Calculated properties

| crystal | space group | system | method | remark | result | expt. |
|---|---|---|---|---|---|---|
| AlSb | - | (110) biaxial strain, ε = +3% | PBE | - | hole mass (harmonic mean over directions) 0.129 m_e; energy relative to the unstrained cell 17.23 meV/atom; mean in-plane stress, positive in tension 2.920 GPa | unstrained AlSb (F-43m): hole mass = 0.4 m_e |
| perovskite SnCdO3 | - | +1.5% strain applied along the [010] axis | PBE | - | hole mass (harmonic mean over directions) 2.226 m_e; energy relative to the unstrained cell 1.486 meV/atom; uniaxial stress, positive in tension 2.667 GPa | - |
| M'-YTaO4 | P2/c | - | GLLB-SC | - | hole mass (harmonic mean over directions) 2.179 m_e | - |
| TaAlBa2O6 | Fm-3m | - | PBE | - | hole mass (harmonic mean over directions) 1.145 m_e | - |
| Ba4Zn2AsPBi2 | Cm | (001) biaxial strain, ε = +3% | PBE | - | hole mass (harmonic mean over directions) 0.217 m_e; energy relative to the unstrained cell 9.533 meV/atom; mean in-plane stress, positive in tension 1.606 GPa | - |
| Mo3WS8 | Pmm2 | (010) biaxial strain, ε = -1% | GFN1-xTB (tight binding) | doubtful: it relaxed to a cell whose proportions differ from the given one's by over 8% | hole mass (harmonic mean over directions) 1.015 m_e; energy relative to the unstrained cell 2.231 meV/atom; mean in-plane stress, positive in tension -2.074 GPa | - |
| Zr2SrBaO6 | Fm-3m | under an applied pressure of 8 GPa | vdW-DF | - | hole mass (harmonic mean over directions) 1.212 m_e | - |
| NaFeO2 | P41212 | - | PBEsol | doubtful | hole mass (harmonic mean over directions) 3.890 m_e | - |
| ZrHfSr2O6 | I4/m | - | PBE | doubtful | hole mass (harmonic mean over directions) 2.362 m_e | - |
| TiZrPb2O6 | R3m | (0001) biaxial strain, ε = -1.6% | PBEsol | - | hole mass (harmonic mean over directions) 0.599 m_e; energy relative to the unstrained cell 6.620 meV/atom; mean in-plane stress, positive in tension -4.774 GPa | - |
| TiZrHf2O8 | C222 | (001) biaxial strain, ε = +0.5% | PBE | doubtful | hole mass (harmonic mean over directions) 3.072 m_e | - |
| Zn5Cd3S5Se3 | Cm | [010] axis strained by +1.6%, remaining dimensions unchanged | PBE | - | hole mass (harmonic mean over directions) 0.342 m_e; energy relative to the unstrained cell 1.341 meV/atom; uniaxial stress, positive in tension 1.367 GPa | - |
| Al2InScN4 | Imma | Imma atomic arrangement with 62% mixed pairs | PBEsol | - | hole mass (harmonic mean over directions) 0.537 m_e; energy relative to the P2/m order 61.85 meV/atom | - |
| AgScBr4 | P2/m | - | LDA | - | hole mass (harmonic mean over directions) 0.937 m_e | - |
| Zn3Cd4MgO8 | Pm | -1.2% strain applied along the [001] axis | r2SCAN | - | hole mass (harmonic mean over directions) 0.470 m_e; energy relative to the unstrained cell 0.522 meV/atom; uniaxial stress, positive in tension -0.921 GPa | - |
| SnSi3O8 | C2 | under an applied pressure of 3 GPa | PBEsol | - | hole mass (harmonic mean over directions) 2.646 m_e | - |
| W3MoS5Se3 | Pm | at 6 GPa | rev-vdW-DF2 | - | hole mass (harmonic mean over directions) 0.652 m_e | - |
| Ca3SSe2 | P3m1 | - | RPBE | - | hole mass (harmonic mean over directions) 0.704 m_e | - |
| LuRbS2 | R-3m | using the CsLuS2 cell parameters | r2SCAN | - | hole mass (harmonic mean over directions) 0.561 m_e | - |
| BaCdAsF | P4/nmm | +2% uniaxial strain along [001] | LDA | - | hole mass (harmonic mean over directions) 0.324 m_e | - |
| CaRb2H2Cl2 | P4/mmm | - | WC | doubtful | hole mass (harmonic mean over directions) 1.943 m_e | - |
| AlAgO2 | P6_3/mmc | (0001) biaxial strain, ε = +1% | PBE+D3(BJ) | doubtful | hole mass (harmonic mean over directions) 2.381 m_e | - |
| ScAl2BN4 | Cm | on the lattice of GaAl2BN4 | optB88-vdW | doubtful | hole mass (harmonic mean over directions) 0.948 m_e | - |
| AlGaN2 | P3m1 | (0001) biaxial strain, ε = +1.6% | PBEsol | - | hole mass (harmonic mean over directions) 0.555 m_e; energy relative to the unstrained cell 7.316 meV/atom; mean in-plane stress, positive in tension 6.682 GPa | - |